{"formula": "zinc on the hafnium site near the interface of a-HfO2 on a-InGa3Zn2O8", "case": "5.6 Å into the amorphous HfO2 from interface 2, at a site bonded to 7 O", "xc": "TASK", "remark": "one site in one model; the glass itself may hold the carrier; includes a wider rearrangement of the stack; involves a charge at which the stack's own anions bond to each other; not converged with the cell's size; the same calculation in HSE06 missed its lab check", "0/-2 trap level above the valence band edge of amorphous InGa3Zn2O8 [eV]": 0.32}